Calculated properties

Calculations on the aqueous oxidation of the Ge-Ge bond of GeH2(OH)-GeH3 (a cluster model of germanium) by H2O2 with HCl (3 further explicit waters, etchant at 1 mol/L, its parts already together, multistep oxidation) with PBE0-D3(BJ)/SMD//B3LYP-D4 (remark: this method missed its lab check; the change with temperature is unreliable; ωB97M-V's barriers for Ge and SiGe are far above those from measured etch rates) yield a base-10 logarithm of the per-bond Eyring rate in s⁻¹ at 80 °C and a pre-associated etchant concentration of 1 mol L⁻¹ of -3.4.
Calculations on CH3C(CH3)NH adsorbate on Ni2Al3(10-11), Al-terminated with optB88-vdW//rev-vdW-DF2 (remark: the same calculation in rev-vdW-DF2 missed its lab check on binding energies) yield an adsorption Gibbs free energy ΔG_ads(T, p) at T = 200 °C and p = 10 Pa, harmonic approximation of -0.96 eV, an adsorption Gibbs free energy ΔG_ads(T, p) at T = 300 °C and p = 10 Pa, harmonic approximation of -0.66 eV and an adsorption Gibbs free energy ΔG_ads(T, p) at T = 400 °C and p = 10 Pa, harmonic approximation of -0.37 eV.
Calculations on the gas-phase dissociative electron attachment e⁻ + PtMe3(NH2) → PtMe3⁻ + NH2 with ωB97M-V//ωB97X-D3(BJ) (remark: not checked against measurements) yield a thermochemical threshold Eth(0 K) of 0.54 eV.
With r2SCAN+rVV10, we obtain for La-doped polar orthorhombic HfO2 (Pca2₁) with La on 6.25% of cation sites and charge-compensating vacancies on 1.56% of O sites ((001)-oriented film at -2% epitaxial strain, biaxial, one Hf30La2O63 special quasirandom structure, uniform switching through the t-phase) (remark: the tetragonal structure is distorted) a mean anion–cation relative displacement of 0.545 Å and an effective charge per anion over the polarisation reversal path of -2.02 e.
Calculations on the reaction AlH(CH3)2* → AlH(CH3)* + CH3* on Al-terminated γ-TiAl(110) precovered with 8.8 Cl per nm² (A = 1.37 nm²) with harmonic transition-state theory on r2SCAN+rVV10//rev-vdW-DF2 (remark: the same calculation in rev-vdW-DF2 missed its lab check on clean surfaces' barriers; the surface itself rearranges; the layer rearranges into a lower form than its reference; it may split as it lands; the layer has a lower arrangement that the search missed; counts from the reactant's rearranged layer; the top may be too high, as its layer is in a higher form than the reactant's; the search may have missed a lower arrangement of the layer; may include a further rebuilding of the surface; the layer is metastable; the slab's lower magnetic state isn't used) yield a 200 °C forward rate constant, log10(k/s⁻¹) of 7.7, a 300 °C forward rate constant, log10(k/s⁻¹) of 8.3 and a 400 °C forward rate constant, log10(k/s⁻¹) of 8.8.
Calculations on ZB AlN:Ca (Ca on 6.25% of cation sites, compensating V_N on 2.08% of N sites) (zero pressure, one Al45Ca3N47 SQS) with r2SCAN+rVV10 yield a mean atomic charge of Al from Bader analysis of 2.48 e, a mean atomic charge of Ca from Bader analysis of 1.39 e and a mean atomic charge of N from Bader analysis of -2.47 e.
With r2SCAN+rVV10, we obtain for the Hf(0001)/w-ZnO(0001)/Hf(0001) junction in short circuit (8 cation planes thick, hcp Hf strained to fit the film, single domain, planes counted from the interface that the polarization points away from) (remark: not checked against measurements; an interface reacted) an average Bader charge of the cations in cation plane 1 of 0.30 e, an average Bader charge of the cations in cation plane 2 of 1.26 e, an average Bader charge of the cations in cation plane 3 of 1.27 e, an average Bader charge of the cations in cation plane 4 of 1.27 e, an average Bader charge of the cations in cation plane 5 of 1.27 e and an average Bader charge of the cations in cation plane 6 of 1.27 e.
With PBEsol ΔSCF on r2SCAN+rVV10 geometries, we obtain for a V atom (in Cl3HOV; bonded to O and 3 Cl, and to O of the surface) of the adsorbed product of the step O-H* + VOCl3 → O-VCl3(OH)* on (101) surface of α-cristobalite SiO2 with a single-silanol density of 4.9 nm⁻² (coverage = 0.61/nm2) (remark: its lab check passed, but had no case like this; its calibration, in a metal, may not carry over; the product may have lower forms; less sure, as electrons probably drifted into a level that the hole pulls down; less sure for a transition metal in a compound) an EB(V 2p3/2) (adsorbate-free surface E_vac = 0, calibrated to one experimental line) of 523.29 eV.
With harmonic transition-state theory on r2SCAN+rVV10//rev-vdW-DF2, we obtain for the reaction Ru(chd)(CO)3* → Ru(CO)3* + chd* on Al-terminated RuAl(100) precovered with 4.3 C2H5 per nm² (1.61 nm² cell, chd: 1,3-cyclohexadiene) (remark: the same calculation in rev-vdW-DF2 missed its lab check on clean surfaces' barriers; may be too fast, as any rise to the separated fragments isn't counted) a 200 °C forward rate constant, log10(k/s⁻¹) of 3.2, a 300 °C forward rate constant, log10(k/s⁻¹) of 4.8 and a 400 °C forward rate constant, log10(k/s⁻¹) of 5.9.
Calculations on the elementary step *SiBr2I → *SiBrI + *Br over Sc/Si-terminated ScSi(010) (lattice parameters ordered c < a < b) with rev-vdW-DF2 (remark: this method missed its lab check; further bonds break past the saddle) yield a barrier height from the adsorbed reactant to the transition state of 0.05 eV.
With r2SCAN meta-GGA, we obtain for an O atom (bonded to 4 Zn; 3.22 Å from the defect) at interstitial H (charge -1; as H on metal; nearest metals Zn at 1.6 Å, Zn at 1.7 Å, Zn at 2.9 Å, Zn at 3.2 Å and Zn at 3.2 Å) in amorphous indium zinc oxide with an atomic In:Zn ratio of 1:5 (remark: such values missed their lab check; a learned potential made the glass; usually not the lowest form at this charge; includes a lasting rearrangement of the glass; the sign means little, as η is near 1) a nuclear quadrupole coupling constant C_Q of ¹⁷O of -1.22 MHz and an asymmetry parameter η of the electric field gradient tensor of 0.90.
Calculations on gas-phase oxidative addition of SiH2Cl2 at Ir(hfac)(CO)2 to form Ir(SiH2Cl)(hfac)Cl(CO)2 (hfac: hexafluoroacetylacetonate) with ωB97X-D3(BJ) yield an entropy change of the reaction at 298 K and 1 bar of -172.4 J/(mol K) and a zero-point vibrational energy contribution to the heat of reaction of 2.1 kJ mol⁻¹.
Calculations on the aqueous reaction between the OH⁻ anion and Si(SiH3)2(OH)-H (a cluster analogue of silicon) that breaks the Si–H bond (3 additional explicit H₂O, etchant at 1 mol L⁻¹, alternative pathway (associative) rather than the lowest found) with DLPNO-CCSD(T)/CBS//B3LYP-D4 plus ωB97M-V/SMD solvation (remark: this method missed its lab check; rough, as a constrained structure stands in for a saddle) yield an activation free energy at 25 °C (largest rise from the reactants or any earlier minimum) of 67.4 kJ mol⁻¹.
Calculations on the Mg(Al)–Mg(Al) complex in corundum (alumina) (charge +1, spin 3/2, about C1 symmetry, nucleus: Mg with 6 O at 1.94 to 2.18 Å, part of the defect, 1.99 Å from the atom with the most spin) with r2SCAN on HSE06 geometries (remark: the ground state is unsure; the isotropic part lacks core polarization) yield a ²⁵Mg Fermi contact term a_iso of 1.95 MHz and an anisotropic ²⁵Mg hyperfine coupling constant b (A∥ = a + 2b) of -0.23 MHz.
Calculations on an O atom (bonded to 2 In and 1 Zn; to 2 In and 2 Zn without the defect; 2.90 Å from the defect) at an O vacancy holding one H (charge +1; as H on metal; the missing O was bonded to 1 In, 1 Ga and 1 Zn; nearest metals Ga at 1.7 Å, Zn at 1.8 Å, In at 2.3 Å, Zn at 3.4 Å and In at 3.5 Å) in amorphous mixed oxide of indium, gallium and zinc in the atomic proportions 5:1:3 with HSE06 on r2SCAN geometries (remark: such values missed their lab check; a learned potential made the glass) yield a nuclear quadrupole coupling constant C_Q of ¹⁷O of 5.23 MHz.
Calculations on In_Hf near the a-HfO2/a-InGa3Zn2O8 interface (7-coordinated site (all O) in amorphous HfO2, 5.7 Å away from interface 1) with HSE06 hybrid DFT (remark: one site in one model; a metastable level; this method missed its lab check) yield a trap energy ET − EV for the 0/-1 transition, with respect to the a-InGa3Zn2O8 valence band of 1.22 eV, a conduction band minimum of amorphous InGa3Zn2O8 minus the (0/-1) charge transition level of 1.64 eV, a trap energy ET − EV for the 0/-1 transition, with respect to the a-HfO2 valence band of 0.70 eV and a conduction band minimum of amorphous HfO2 minus the (0/-1) charge transition level of 4.86 eV.
With transition-state theory on r2SCAN+rVV10, we obtain for the reaction Si-CH3 + CH3OH → Si-OCH3 + CH4 of one molecule with one Si-CH3 bond in amorphous Si40C44H60 (SiC:H, [H] = 42 at.%) (at a representative 1.86 Å Si–C bond, with the attacked Si coordinated by 4 C, and the leaving C by 3 H and 1 Si at 107°, 113° and 114° to that bond) (remark: not checked against measurements; the glass is a bond-switching model; may be several orders of magnitude too high; no tunnelling or back reaction) a log10 of the rate constant in s⁻¹ from the pre-reaction complex at 25 °C of -29.2 and a log10 of the reaction rate per bond in s⁻¹ at 25 °C, in equilibrium with the gas at 1 bar of -44.1.
With harmonic transition-state theory on RPBE//rev-vdW-DF2, we obtain for the reaction Ir(CH2CHCHCH2)(Cp)* → Ir(CH2CHCHCH2)* + (Cp)* on Ir(211) precovered with 7.7 CO per nm² (A = 1.82 nm²) (remark: the barrier may be too high, as the path starts above the reactants' lowest state; DFT didn't follow the whole path; may be too fast, as any rise to the separated fragments isn't counted) a base-10 logarithm of the reaction probability per incident gas molecule at 300 °C, if not blocked by the layer of -37.8.
With r2SCAN meta-GGA, we obtain for nitrogen vacancy (V_N) in the vicinity of the Al2O3/Al0.25Ga0.75N(0001) interface (Al0.25Ga0.75N side of interface 2, the N-face (000-1) of Al0.25Ga0.75N facing Al2O3, 6.1 Å in, 1 Al and 3 Ga neighbours) (remark: one site in one model; the same calculation in HSE06 missed its lab check) a thermodynamic charge transition level ε(+3/+1) referenced to the Al0.25Ga0.75N valence band maximum of 0.11 eV and a thermodynamic charge transition level ε(+1/0) referenced to the Al0.25Ga0.75N valence band maximum of 2.61 eV.
Calculations on an O atom (bonded to 3 In and 1 Zn; 3.66 Å from the defect) at an O vacancy holding one H (charge -1; as H on metal; the missing O was bonded to 2 In and 2 Zn; nearest metals Zn at 1.9 Å, In at 2.2 Å, In at 2.3 Å, Zn at 2.3 Å and Zn at 3.0 Å) in amorphous In-Ga-Zn oxide (In:Ga:Zn = 3:1:1) with r2SCAN meta-GGA (remark: not checked against measurements; a learned potential made the glass; it may ionize in a larger cell; metals trap two of the electrons, and in HSE06 such forms are almost never as stable as charge +1; without the cell's charged background, about 0.2 eV higher per unit of positive charge; with the core hole its sign may differ) yield an initial-state oxygen 1s core-electron binding energy minus its mean value in the film without defects of -0.23 eV and an O 1s BE shift (initial state only, same atom, defective minus pristine) of 0.10 eV.
With ωB97X-D3(BJ), we obtain for the gas-phase oxidative addition IrH(PF3)3 + SiH4 → IrH2(SiH3)(PF3)3 a Hirshfeld partial charge on the Ir atom of the first reactant of -0.23 e, a r(Si-H) for the reacting bond of reactant 2 of 1.48 Å, a BO_Mayer(Si–H) of the reacting bond in reactant 2 of 0.96 and a q(Si) (Hirshfeld, second reactant) of 0.29 e.
Calculations on N2O* → N2* + O* on Ru(0001) at a DMPD precoverage of 1.3 nm⁻² (1.59 nm² cell, dmpd: 2,4-dimethylpentadienyl) with r2SCAN+rVV10//rev-vdW-DF2 (remark: the same calculation in rev-vdW-DF2 missed its lab check on clean surfaces' barriers) yield a barrier height from the adsorbed reactant to the transition state of 0.19 eV, a reverse activation barrier from the separately adsorbed products of 2.94 eV and an apparent activation energy relative to the gas-phase reactant of -1.47 eV.
Calculations on a pseudomorphic Pt overlayer on clean cubic TaN(100) (2 ML thick) with r2SCAN+rVV10 (remark: includes a change of the substrate itself; a soft, vacancy-free slab, unlike the real crystal) yield a min. distance, first deposited layer to substrate nitrogen atoms of 2.17 Å, a net Bader charge per atom of the first layer of -0.34 e and a d-band center (εd) of the topmost layer relative to EF of -1.54 eV.
Calculations on an O atom (bonded to 2 Ga and 1 Zn at 1.79 to 1.90 Å) in amorphous gallium zinc oxide with an atomic Ga:Zn ratio of 2:1 (defect-free quenched configuration #4) with r2SCAN meta-GGA (remark: such values missed their lab check; a learned potential made the glass) yield a nuclear quadrupole coupling constant C_Q of ¹⁷O of 5.53 MHz and an asymmetry parameter η of the electric field gradient tensor of 0.45.